When Zn ad-cluster of 4 atoms on Cu(100) (most stable isomer lying flat on the surface) is calculated with r2SCAN+rVV10, the minimum Zn–Zn distance within the cluster is 2.54 Å, the nearest-neighbour distance to surface Cu is 2.42 Å, the net atomic charge summed over the cluster, Bader method is 0.47 e, the net Hirshfeld spin moment of the cluster is 0.0 μ_B and the cluster adhesion energy referenced to the unrelaxed gas-phase cluster in its supported shape (positive means bound) is 6.99 eV.
When Zn_6/TiO2(110) (rutile, clean surface) (most stable three-dimensional or standing geometry) is calculated with r2SCAN+rVV10 (remark: depends on the slab's thickness), the minimum Zn–Zn distance within the cluster is 2.31 Å, the nearest-neighbour distance to surface O is 1.87 Å, the net atomic charge summed over the cluster, Bader method is 2.26 e, the net Hirshfeld spin moment of the cluster is 0.7 μ_B and the cluster adhesion energy referenced to the unrelaxed gas-phase cluster in its supported shape (positive means bound) is 5.68 eV.
We ran DFT (PBEsol) on Zn_6 cluster on uncovered β-Mo2N(001) (most stable three-dimensional or standing geometry) and found that its minimum Zn–Zn distance within the cluster is 2.54 Å, its nearest-neighbour distance to surface N is 2.12 Å, its net atomic charge summed over the cluster, Bader method is -0.18 e, its net Hirshfeld spin moment of the cluster is 0.0 μ_B and its cluster adhesion energy referenced to the unrelaxed gas-phase cluster in its supported shape (positive means bound) is 8.27 eV.
We ran r2SCAN+rVV10 on a 4-atom Zn cluster on monolayer 1T-PtSe2 (lowest flat-lying form) (remark: the flat form isn't level) and found that its minimum Zn–Zn distance within the cluster is 2.48 Å, its nearest-neighbour distance to surface Se is 2.69 Å, its net atomic charge summed over the cluster, Bader method is 0.90 e, its net Hirshfeld spin moment of the cluster is 0.0 μ_B and its cluster adhesion energy referenced to the unrelaxed gas-phase cluster in its supported shape (positive means bound) is 1.84 eV.
We ran r2SCAN+rVV10 on Zn6 cluster adsorbed on clean InP(110) (most stable isomer lying flat on the surface) (remark: the flat form isn't level) and found that its minimum Zn–Zn distance within the cluster is 2.33 Å, its nearest-neighbour distance to surface P is 2.29 Å, its net atomic charge summed over the cluster, Bader method is 1.24 e, its net Hirshfeld spin moment of the cluster is 0.0 μ_B and its cluster adhesion energy referenced to the unrelaxed gas-phase cluster in its supported shape (positive means bound) is 6.48 eV.
We ran r2SCAN+rVV10 on Zn_6 adsorbed on TMS-functionalized α-cristobalite SiO2(101) (2.4 O-TMS and 2.4 OH groups per nm²) (most stable isomer lying flat on the surface) (remark: the flat form isn't level) and found that its minimum Zn–Zn distance within the cluster is 2.55 Å, its nearest-neighbour distance to surface H is 2.51 Å, its net atomic charge summed over the cluster, Bader method is 0.10 e, its net Hirshfeld spin moment of the cluster is 0.0 μ_B and its cluster adhesion energy referenced to the unrelaxed gas-phase cluster in its supported shape (positive means bound) is 0.63 eV.
When a 6-atom Zn cluster on θ-TaN(0001), with a full layer of NH in the places of the next N (lowest flat-lying form) is calculated with DFT (PBEsol) (remark: an idealized termination), the minimum Zn–Zn distance within the cluster is 2.60 Å, the nearest-neighbour distance to surface H is 2.42 Å, the net atomic charge summed over the cluster, Bader method is 0.06 e, the net Hirshfeld spin moment of the cluster is 0.0 μ_B and the cluster adhesion energy referenced to the unrelaxed gas-phase cluster in its supported shape (positive means bound) is 0.84 eV.